Computed values

Within DFT-LDA, YPd5Te (space group P4/mmm) is found to have an optical reflectance for 589 nm light of 57.44 %, a refractive index at 589 nm of 2.788, an extinction coefficient κ (λ = 589 nm) of 3.443, a refractive index at 193 nm of 1.298 and an extinction coefficient κ (λ = 193 nm) of 1.889.

Within r2SCAN meta-GGA, Al$_5$CoMn$_4$ (space group P4/mmm, No. 123) (+1% biaxial strain parallel to (001), zero out-of-plane strain) is found to have an optical reflectance for 589 nm light of 48.46 %, a refractive index at 589 nm of 2.700, an extinction coefficient κ (λ = 589 nm) of 2.695, a refractive index at 193 nm of 1.985 and an extinction coefficient κ (λ = 193 nm) of 2.346.

AuGeSb (space group F$\bar{4}$3m, No. 216) ([110] axis strained uniaxially by +3%) was studied in r2SCAN meta-GGA, where its optical reflectance for 589 nm light equals 67.04 %, its refractive index at 589 nm equals 2.800, its extinction coefficient κ (λ = 589 nm) equals 4.420, its refractive index at 193 nm equals 0.925 and its extinction coefficient κ (λ = 193 nm) equals 2.218.

CuTa (space group Pm$\bar{3}$m, No. 221) was studied in r2SCAN meta-GGA, where its optical reflectance for 589 nm light equals 51.83 %, its refractive index at 589 nm equals 3.118, its extinction coefficient κ (λ = 589 nm) equals 2.989, its refractive index at 193 nm equals 1.635 and its extinction coefficient κ (λ = 193 nm) equals 2.316.

As$_2$SSe$_2$ (space group C2/m, No. 12) was studied in r²SCAN+D3(BJ), where its optical reflectance for 589 nm light equals 44.81 %, its refractive index at 589 nm equals 4.429, its extinction coefficient κ (λ = 589 nm) equals 1.620 and its extinction coefficient κ (λ = 193 nm) equals 2.043. Measurements on As2SSe2 (amorphous) find a refractive index of 2.7 (at 1550 nm).

Within r2SCAN meta-GGA, Y2HfTiZn12 (space group No. 187) is found to have an optical reflectance for 589 nm light of 54.94 %, a refractive index at 589 nm of 2.616, an extinction coefficient κ (λ = 589 nm) of 3.186, a refractive index at 193 nm of 1.226 and an extinction coefficient κ (λ = 193 nm) of 2.432.

Within r2SCAN meta-GGA, GaLiPtTi (space group P4$_2$/mmc, No. 131) is found to have an optical reflectance for 589 nm light of 58.88 %, a refractive index at 589 nm of 3.424, an extinction coefficient κ (λ = 589 nm) of 3.706, a refractive index at 193 nm of 1.220 and an extinction coefficient κ (λ = 193 nm) of 2.044.

Within r2SCAN meta-GGA, CoCuF$_6$Rh (space group P312, No. 149) (remark: doubtful: the run may have ended in a false, metastable or unconverged electronic or spin state) is found to have an optical reflectance for 589 nm light of 19.82 %, a refractive index at 589 nm of 1.107, an extinction coefficient κ (λ = 589 nm) of 1.041 and a refractive index at 193 nm of 2.169.

Cu$_5$Ta$_3$ (space group Cmmm, No. 65) was studied in DFT (PBEsol), where its optical reflectance for 589 nm light equals 56.48 %, its refractive index at 589 nm equals 2.854, its extinction coefficient κ (λ = 589 nm) equals 3.373, its refractive index at 193 nm equals 1.561 and its extinction coefficient κ (λ = 193 nm) equals 2.245.

Ag5F4I (space group I4/m) was studied in DFT (PBEsol), where its optical reflectance for 589 nm light equals 25.20 %, its refractive index at 589 nm equals 2.967, its extinction coefficient κ (λ = 589 nm) equals 0.361, its refractive index at 193 nm equals 1.528 and its extinction coefficient κ (λ = 193 nm) equals 0.888.

NbS$_2$ (space group P$\bar{6}$m2, No. 187) was studied in r²SCAN+D3(BJ), where its optical reflectance for 589 nm light equals 23.76 %, its refractive index at 589 nm equals 2.873, its extinction coefficient κ (λ = 589 nm) equals 0.271, its refractive index at 193 nm equals 2.045 and its extinction coefficient κ (λ = 193 nm) equals 2.144.

hexagonal B$_2$Mg was studied in MGGAC, where its optical reflectance for 589 nm light equals 47.26 %, its extinction coefficient κ (λ = 589 nm) equals 1.857, its refractive index at 193 nm equals 2.223 and its extinction coefficient κ (λ = 193 nm) equals 1.464.

Within DFT (PBEsol), Nb$_2$Pd$_3$RuSi$_4$ (space group P$\bar{4}$m2, No. 115) (pressure: 15 GPa) is found to have an optical reflectance for 589 nm light of 55.81 %, a refractive index at 589 nm of 3.946, an extinction coefficient κ (λ = 589 nm) of 3.355, a refractive index at 193 nm of 1.955 and an extinction coefficient κ (λ = 193 nm) of 2.140.

Within DFT (PBEsol), CoCu$_5$In$_4$ (space group P3m1, No. 156) (same cell size and shape as CoAg$_4$Cu$_5$) is found to have an optical reflectance for 589 nm light of 78.30 %, a refractive index at 589 nm of 1.770, an extinction coefficient κ (λ = 589 nm) of 4.994, a refractive index at 193 nm of 0.707 and an extinction coefficient κ (λ = 193 nm) of 2.089.

Ge$_2$W (space group Fddd, No. 70) was studied in r2SCAN meta-GGA, where its optical reflectance for 589 nm light equals 57.70 %, its refractive index at 589 nm equals 5.193, its refractive index at 193 nm equals 2.673 and its extinction coefficient κ (λ = 193 nm) equals 3.550.

Within HLE16, ordered Ga$_{0.5}$Al$_{0.5}$Bi (space group Aem2, No. 39) is found to have an optical reflectance for 589 nm light of 42.84 %, a refractive index at 589 nm of 3.197, an extinction coefficient κ (λ = 589 nm) of 2.181, a refractive index at 193 nm of 0.822 and an extinction coefficient κ (λ = 193 nm) of 1.891.

Within r2SCAN meta-GGA, Mo$_6$NbW (space group P4/mmm, No. 123) is found to have an optical reflectance for 589 nm light of 57.87 %, a refractive index at 589 nm of 3.832 and a refractive index at 193 nm of 0.939.

ordered Cd$_{0.5}$Zn$_{0.5}$S (space group Amm2, No. 38) was studied in DFT (PBEsol), where its optical reflectance for 589 nm light equals 29.50 %, its refractive index at 589 nm equals 3.361, its extinction coefficient κ (λ = 589 nm) equals 0.230 and its refractive index at 193 nm equals 2.260.

Within r2SCAN meta-GGA, CoGeTi (space group P$\bar{6}$2m, No. 189) (pressure: 10 GPa) is found to have an optical reflectance for 589 nm light of 57.05 %, a refractive index at 589 nm of 3.676, a refractive index at 193 nm of 2.009 and an extinction coefficient κ (λ = 193 nm) of 1.952.

As$_3$WY (space group P2$_1$/m, No. 11) (under biaxial strain of -1% in the (001) plane) was studied in r2SCAN meta-GGA, where its optical reflectance for 589 nm light equals 37.85 %, its refractive index at 589 nm equals 2.629, its extinction coefficient κ (λ = 589 nm) equals 1.937, its refractive index at 193 nm equals 1.534 and its extinction coefficient κ (λ = 193 nm) equals 1.653.

Within MS-B86bl, AgCu2AsSe4 (space group P-42m) (remark: doubtful: it relaxed to a cell whose proportions differ from the given one's by over 8%) is found to have an optical reflectance for 589 nm light of 39.48 %, a refractive index at 589 nm of 2.604, an extinction coefficient κ (λ = 589 nm) of 2.055, a refractive index at 193 nm of 2.007 and an extinction coefficient κ (λ = 193 nm) of 1.977.

AgInS (space group Ima2) was studied in rev-vdW-DF2 (remark: doubtful: it relaxed to a cell whose proportions differ from the given one's by over 8%), where its optical reflectance for 589 nm light equals 41.00 %, its refractive index at 589 nm equals 3.137, its extinction coefficient κ (λ = 589 nm) equals 2.038, its refractive index at 193 nm equals 1.204 and its extinction coefficient κ (λ = 193 nm) equals 1.723.

CPtSiSn (space group Pmm2, No. 25) was studied in DFT (PBEsol), where its optical reflectance for 589 nm light equals 57.87 %, its refractive index at 589 nm equals 2.198, its extinction coefficient κ (λ = 589 nm) equals 3.262, its refractive index at 193 nm equals 1.803 and its extinction coefficient κ (λ = 193 nm) equals 1.927.

Pt$_4$Si$_3$Sr$_2$ (space group I$\bar{4}$m2, No. 119) was studied in r²SCAN-L (remark: doubtful: the k-mesh, or the interpolation on it, may be too coarse), where its optical reflectance for 589 nm light equals 50.38 %, its refractive index at 589 nm equals 2.478 and its extinction coefficient κ (λ = 589 nm) equals 2.807.

Nb$_3$Pd$_2$Ti$_3$ (space group R32, No. 155) was studied in r2SCAN meta-GGA, where its optical reflectance for 589 nm light equals 69.36 %, its refractive index at 589 nm equals 2.877, its extinction coefficient κ (λ = 589 nm) equals 4.746, its refractive index at 193 nm equals 1.118 and its extinction coefficient κ (λ = 193 nm) equals 2.527.

Within TASK, GeS$_3$Sn (space group P$\bar{3}$1m, No. 162) is found to have an optical reflectance for 589 nm light of 24.20 %, a refractive index at 589 nm of 2.887, an extinction coefficient κ (λ = 589 nm) of 0.357, a refractive index at 193 nm of 2.529 and an extinction coefficient κ (λ = 193 nm) of 2.063.

Within MGGAC, B$_2$Ti (space group P6/mmm, No. 191) (same cell size and shape as InB$_2$) is found to have an optical reflectance for 589 nm light of 51.39 %, a refractive index at 589 nm of 2.854, an extinction coefficient κ (λ = 589 nm) of 2.938, a refractive index at 193 nm of 1.499 and an extinction coefficient κ (λ = 193 nm) of 2.298.

Ge$_4$NbTi$_2$Zr$_3$ (space group Amm2, No. 38) (under biaxial strain of -0.8% in the (100) plane) was studied in r2SCAN meta-GGA, where its optical reflectance for 589 nm light equals 49.13 %, its refractive index at 589 nm equals 3.453, its extinction coefficient κ (λ = 589 nm) equals 2.706, its refractive index at 193 nm equals 2.212 and its extinction coefficient κ (λ = 193 nm) equals 2.569.

Within DFT (PBEsol), AlB$_2$Sb$_3$ (space group P6$_3$mc, No. 186) is found to have an optical reflectance for 589 nm light of 38.73 %, a refractive index at 589 nm of 4.226, an extinction coefficient κ (λ = 589 nm) of 0.527, a refractive index at 193 nm of 1.062 and an extinction coefficient κ (λ = 193 nm) of 2.687.

CdSSeSn (space group P2/m, No. 10) (under biaxial strain of -0.8% in the (001) plane) was studied in DFT (PBEsol), where its optical reflectance for 589 nm light equals 41.59 %, its refractive index at 589 nm equals 3.700, its refractive index at 193 nm equals 0.997 and its extinction coefficient κ (λ = 193 nm) equals 1.886.

Within r2SCAN meta-GGA, BaO$_3$Rh (space group P6$_3$/mmc, No. 194) is found to have an optical reflectance for 589 nm light of 17.76 %, a refractive index at 589 nm of 2.445 and a refractive index at 193 nm of 1.418.

Within rev-vdW-DF2, TaS2 (space group R-3m) (at 6 GPa) is found to have an optical reflectance for 589 nm light of 36.23 %, a refractive index at 589 nm of 1.573, an extinction coefficient κ (λ = 589 nm) of 1.802, a refractive index at 193 nm of 2.703 and an extinction coefficient κ (λ = 193 nm) of 2.267.